Simulation summary

monoclinic Ta2ScLuSe8 (Cm, monoclinic) | r2SCAN (remark: doubtful: it includes the strain energy of another functional's geometry) | formation energy -1.10 eV/atom
rhombohedral YNaSeTe (R3m, rhombohedral) | PET-MAD-S 1.6 (machine-learned potential) | bulk modulus 34 GPa
orthorhombic NbZr2TiSi4 (Pmm2, orthorhombic) | LDA (VWN) | density of states within about 0.2 eV of the Fermi level 0.534 states/eV per atom
rhombohedral ordered Sc0.6In0.4N (R-3m, rhombohedral), +2.4% biaxial strain in the (0001) plane | PET-OMAD-S (machine-learned potential) | energy relative to the unstrained cell 17.04 meV/atom | mean in-plane stress, positive in tension 9.424 GPa
trigonal In2B5AlN8 (P3m1, trigonal), +2% biaxial strain in the (0001) plane, other dimensions held | PBE | mean distance to the nearest neighbour 1.656 Å | shortest distance from N to its first shell of neighbours 1.485 Å | longest distance from N to its first shell of neighbours 1.833 Å
orthorhombic Sn2ScSrSi2 (Amm2, orthorhombic), -0.5% biaxial strain in the (001) plane | PET-OMat-S (machine-learned potential) | energy relative to the unstrained cell 0.378 meV/atom | mean in-plane stress, positive in tension -0.506 GPa
BeGeAs2 (P3m1) | PBEsol | density of states within about 0.2 eV of the Fermi level 0.075 states/eV per atom
monoclinic Ga3AlIn4P6As2 (Pm, monoclinic), -2.4% biaxial strain in the (001) plane | PBE | longest distance from Ga to its first shell of neighbours 2.428 Å | strain normal to the (001) plane 1.222 %
tetragonal CuPb2TeO6 (I4/m, tetragonal), +2% biaxial strain in the (001) plane | PBE+U | magnetic moment 0.10 μB/atom
cubic ordered Cd0.75Zn0.25S (P-43m, cubic), +1.5% shear strain between [001] and [110] | HSE06@PBE | calculated smallest direct gap 2.286 eV
orthorhombic NbTa2MnO8 (Imm2, orthorhombic) | optB88-vdW (remark: not the ground state; doubtful: it includes the strain energy of another functional's geometry) | formation energy -2.81 eV/atom
L10 GaTi, -2.4% biaxial strain in the (001) plane | PBEsol (remark: doubtful) | strain normal to the (001) plane 2.372 %
cubic SnZn2Hg (F-43m, cubic), at 4 GPa | WC | mean Fermi velocity 11.77 10⁵ m/s
GeSi2N4 (Pm), -1.5% uniaxial strain along [010] | PET-OMAD-S (machine-learned potential) | energy relative to the unstrained cell 3.319 meV/atom | uniaxial stress, positive in tension -6.474 GPa
Ni4GeSi3 (R3) | LDA | volume 11.3 Å³/atom
orthorhombic ordered Sn2.25Si0.75O4 (C222, orthorhombic), +3% biaxial strain in the (001) plane, other dimensions held | r²SCAN+rVV10 | electron effective mass 0.58 m_e